Computed values

Within PBE+U, a (100)-oriented tetragonal HfO6Sr2Ti surface in I4/m (t_film = 8.5 Å) (remark: doubtful: it includes the strain energy of another functional's geometry) is found to have a surface formation energy of 1.2 J m-2.